DFT results

Q: What does RPBE ΔSCF on r2SCAN+rVV10 geometries give for a C atom (in C6H6, which has no bond to the surface; bonded to H and 2 C; one of 6 alike) of reacted (benzene)(1,3-cyclohexadiene)ruthenium (split into C6H8Ru (on Mo and O) and C6H6 (with no bond to the surface)) on Mo(110)-(2×1)-O (θ = 1/2, 3-fold hollow sites) (0.89 nm⁻² coverage) (remark: its lab check passed, but had no case like this; other products may be lower; a charge-transfer final state, so the main line may lie higher)?
A: The C 1s core-level binding energy relative to E_F (calibrated against one experimental peak) is 284.19 eV.

Q: What does r2SCAN-D4//ωB97X-D3(BJ) give for the gas-phase dissociative ionization e⁻ + SnH2(OMe) → SnH2 + OCH3⁺ (rearranged) + 2 e⁻ (remark: not checked against measurements)?
A: The thermodynamic threshold energy at 0 K is 9.64 eV.

Q: What does HSE06-D3//r2SCAN+rVV10 give for propene adsorbed on hydroxylated α-Al2O3(0001), with 15.3 bridging OH per nm² (non-dissociative adsorption, θ = 0.73 nm⁻²) (remark: not checked against measurements)?
A: The energy of adsorption, negative when adsorption is favorable is -0.44 eV.

Q: What does DD-PBE0 on r2SCAN geometries give for an Mo-atom interstitial in amorphous SiCN:H film material with hydrogen concentration of 39 at.% (lowest-energy site per supercell, averaged over supercells) (remark: not checked against measurements; the glass is a bond-switching model)?
A: The trap level E_t − E_v (+3/+2) is 0.74 eV, the trap level E_t − E_v (+2/+1) is 1.64 eV and the trap level E_t − E_v (+1/0) is 2.40 eV.

Task: estimate the harmonic transition-state theory on r2SCAN+rVV10//rev-vdW-DF2 result for the reaction CHNH2* → CHNH* + H* on Co/Si-terminated CoSi2(110) (remark: the same calculation in rev-vdW-DF2 missed its lab check on barriers).
Answer: lg(k_fwd/s⁻¹) at 200 °C 4.7, lg(k_fwd/s⁻¹) at 300 °C 6.2, lg(k_fwd/s⁻¹) at 400 °C 7.2 and log10 of the reverse rate constant in s⁻¹ at 300 °C, per site at unit coverages 3.9

Q: What does PBEsol ΔSCF on r2SCAN+rVV10 geometries give for a C atom (bonded to H and 2 C, and to Ni of the surface; one of 2 alike) of intact adsorbed MgCp2 on pristine (010) facet of Pnma NiSi (smallest lattice constant b) (0.89 nm⁻² coverage) (remark: not checked against measurements; the thin slab distorts; the surface is metastable, as it has a lower form; partly dissociated, with a bond stretched by over 18%; at best metastable, as a reacted form is lower)?
A: The core-level C 1s binding-energy shift (relative to C bonded to H, 2 C and Mg in gaseous MgCp2, after adding the adsorbate-free surface's work function) is -1.05 eV.

Task: estimate the r2SCAN+rVV10 result for tetragonal (P42/nmc) HfO2 doped with Sn on 3.12% of the cation sites, plus uncompensated vacancies on 1.56% of the O sites (unstressed, disorder represented by a single Hf31SnO63 quasirandom cell) (remark: not checked against measurements).
Answer: short lattice constant of the pseudocubic cell 5.052 Å, second-longest pseudocubic lattice parameter 5.052 Å and largest pseudocubic lattice parameter 5.185 Å

Q: What does r2SCAN on r2SCAN+rVV10 geometries give for a surface Zn atom (bonded to 3 O, and to O of the adsorbate; 0.1 Å below the adsorbate-free surface's top heavy atom) beside the adsorbed product of the step MoO2Cl2 → MoO2Cl* + Cl* on bare (10-10) facet of hexagonal wurtzite ZnO (0.75 nm⁻² coverage) (remark: the product may have lower forms)?
A: The ground-state Bader charge of Zn is 1.29 e and the net Bader charge of the core-ionized zinc atom, core-hole charge included is 1.89 e.

Q: What does ωB97M(2)//PBE0-D3(BJ) give for the gas-phase reaction BH2(NEt2) → BH3 + EtN=CHMe (remark: not checked against measurements; the saddle lies below the separated products)?
A: The one-step enthalpy of the transition state relative to the reactants at 298 K is 210.9 kJ/mol.

Q: What does RPBE ΔSCF on r2SCAN+rVV10 geometries give for a C atom (in CO; bonded to O, and to 2 Ru and Al of the surface) of reacted Mo(CO)6 (split into C5MoO5 (on Al and Ru) and CO (on Al and Ru)) on bare RuAl (110) substrate (1.00 nm⁻² coverage) (remark: not checked against measurements; other products may be lower)?
A: The chemical shift ΔE_b of the C 1s photoelectron line after adding the work function of the surface without adsorbates, taking C attached to O and Mo in gas-phase Mo hexacarbonyl as zero is -3.05 eV.

Q: What does r2SCAN+rVV10 give for an m-Hf0.5Zr0.5O2 (011) slab in vacuum (P21/c, 8 cation layers) (alternating planes of hafnium and zirconium, subjected to a biaxial strain of -3%, pristine surfaces) (remark: this method missed its lab check)?
A: The deviation of the cation interplanar spacing d_1,2 from its bulk value (planes indexed from the higher-vacuum-level surface) is -7.2 %, the deviation of the cation interplanar spacing d_2,3 from its bulk value (planes indexed from the higher-vacuum-level surface) is 0.2 %, the deviation of the cation interplanar spacing d_3,4 from its bulk value (planes indexed from the higher-vacuum-level surface) is 1.3 %, the deviation of the cation interplanar spacing d_4,5 from its bulk value (planes indexed from the higher-vacuum-level surface) is -0.1 %, the deviation of the cation interplanar spacing d_5,6 from its bulk value (planes indexed from the higher-vacuum-level surface) is 1.1 % and the deviation of the cation interplanar spacing d_6,7 from its bulk value (planes indexed from the higher-vacuum-level surface) is -0.1 %.

Q: What does PBEsol + Boltzmann transport give for face-centred cubic aluminum (111) surface carrying one nitrogen adatom per surface cell (A = 111 Å² per surface cell) (remark: the same calculation in r2SCAN missed its lab check)?
A: The non-specularity 1 − p of electron scattering (0 if specular) is 0.670, the one surface's contribution to (ρ − ρ_0)d in a thick film is 5.98 μΩ cm nm, the diffuse scattering cross section per defect is 20.0 Å² and the defect contribution to resistivity times film thickness, relative to the clean surface and normalized to 1 defect/nm² is 1.78 μΩ cm nm.

Task: estimate the PBEsol + Boltzmann transport with a constant relaxation time result for Zr5Sn3Si in P63/mcm (r2SCAN structure) (remark: the same calculation in r2SCAN missed its lab check on Hall coefficients for a constant mean free path; so anisotropic that a polycrystal's value can lie far from the mean).
Answer: weak-field ordinary Hall coefficient at 295 K with the magnetic field along the a axis -3.39 ×10⁻¹⁰ m³/C, initial slope dρ_H/dB of the ordinary Hall resistivity at 295 K for B ∥ c (negative if electron-like) 0.308 ×10⁻¹⁰ m³/C and directional mean of the ordinary Hall coefficient for ω_cτ ≪ 1 at 295 K (R_H < 0 for electrons) -2.16 ×10⁻¹⁰ m³/C

Q: What does r2SCAN+rVV10 give for acetic acid adsorbed on hydroxylated monoclinic HfO2(-111), with 2.3 terminal OH and 2.3 bridging OH per nm² (non-dissociative adsorption, θ = 0.76 nm⁻²) (remark: at best metastable, as a reacted form is lower in r2SCAN+rVV10)?
A: The energy cost of deforming the surface to its adsorbed geometry is 0.48 eV, the deformation energy of the adsorbate is 0.48 eV, the interaction energy between the deformed adsorbate and the deformed surface is -2.64 eV and the non-local van der Waals contribution to the adsorption energy is -0.29 eV.

Q: What does RPBE give for W (tungsten) in Im-3m (under uniaxial strain perpendicular to (110), in-plane lattice parameters fixed) (remark: past the first instability in r2SCAN)?
A: The true tensile stress σ at ε = 24% is 49.5 GPa, the true tensile stress σ at ε = 27% is 50.0 GPa, the true tensile stress σ at ε = 30% is 49.5 GPa and the true tensile stress σ at ε = 33% is 48.5 GPa.

Q: What does rev-vdW-DF2 give for the reaction Ir(C2H5)(CO)3* → Ir(CO)3* + C2H5* on Al/Ir-terminated IrAl(110) (remark: this method missed its lab check)?
A: The transition-state energy relative to the adsorbed reactant is 1.15 eV.

Q: What does ωB97M(2)//PBE0-D3(BJ) give for the gas-phase reaction ZnMe2(NH2Me) → ZnMe2 + MeNH2 (remark: not checked against measurements)?
A: The BDE at 298 K is 34.4 kJ/mol.

Q: What does r2SCAN ΔSCF on r2SCAN+rVV10 geometries give for an N atom (in C6H18MoN3; bonded to 2 C and Mo; one of 3 alike) of reacted Mo(NMe2)4 (split into C6H18MoN3 (on O) and C2H6N (on Si)) on dehydrated a-SiO2 (strained, exposed Si sites, 1.4 free OH nm⁻²) (0.69 nm⁻² coverage) (remark: its lab check passed, but had no case like this; one small patch, and a learned potential made the glass; the surface is metastable, as it has a lower form; other products may be lower)?
A: The N 1s core ionization energy (relative to the vacuum level of the surface with no adsorbate, calibrated using one experimental peak) is 403.26 eV.

Q: What does HSE06 give for a-In-Ga-Zn-O with an In:Ga:Zn atomic ratio of 4:2:3 (remark: a learned potential made the glass; this method's gaps are too narrow, to judge by measurements; larger cells give narrower gaps)?
A: The calculated band gap counting localized tail states as band states is 2.21 eV.

Q: What does ωB97M-V/C-PCM//B3LYP-D4 give for H2SO4-mediated Si–O bond hydrolysis in Si(OSiH3)F2–OSiH3 (SiO2 cluster model) in water (extra explicit H2O: 3, etchant: 1 mol/L, preassociated, mechanism: associative) (remark: this method missed its lab check)?
A: The Gibbs free energy barrier at 25 °C (largest rise from the reactants or any preceding minimum) is 60.8 kJ/mol and the log₁₀(k_TST/s⁻¹) per bond (25 °C, [preassociated etchant] = 1 M) is 2.1.

Q: What does RPBE//r2SCAN+rVV10 give for the ligand transfer F* + Sn(acac)2 → acac* + SnF(acac), which hands acac to a top In atom (originally bonded to 3 O and 3 F) on surface-fluorinated bixbyite In2O3(111) (F coverage: 3.4 atoms/nm²) (simulation cell with a 1.78 nm² cross-section parallel to the surface) (remark: r2SCAN+rVV10 missed its lab check on barriers; a higher saddle may lie on the way; a lower path may exist; the barrier may be largely the molecule's release from another site; the product has a lower form)?
A: The overall barrier including desorption (largest rise from any state to a later one) is 1.97 eV.

Task: estimate the ωB97M-V with measured sublimation enthalpies and rev-vdW-DF2's formation energy of the solid result for the reaction TaBr5(g) + 13/4 SiHCl3(g) + 13/4 H2(g) → TaSi2(s) + 5/4 SiBr4(g) + 39/4 HCl(g) (remark: this method missed its lab check).
Answer: reaction enthalpy ΔH at T = 298 K 5.57 eV

Task: estimate the LDA result for t-phase ZrO2 (space group P42/nmc) with 6.25 cation% Ce (Zr30Ce2O64 SQS supercell, one configuration, matched to the polar phase's (111) plane at -3% biaxial strain, own lowest-energy orientation) (remark: the same calculation in r2SCAN+rVV10 missed its lab check; the tetragonal cell is distorted, and is tetragonal only on average).
Answer: energy referenced to the polar Pca21 film -43.7 meV per formula unit

Q: What does r2SCAN+rVV10 give for polar orthorhombic (Pca21) ZrO2 with Y on 12.5% of the cation sites and compensating vacancies on 3.12% of the O sites, with the dopants filling adjacent cation planes in turn, normal to the polar phase's c axis (stress-free, Zr28Y4O62 cell) (remark: the polar phase is strongly distorted)?
A: The lattice constant a is 5.233 Å, the b-axis length is 5.115 Å and the lattice constant c is 5.142 Å.